P6/mmm ZrB2(11-20) on P63/m Nb3Te4(10-10) was studied in r²SCAN+rVV10, where its work of separation equals 2.55 J/m², its shortest distance across equals 2.14 Å and its contact potential equals 0.32 eV.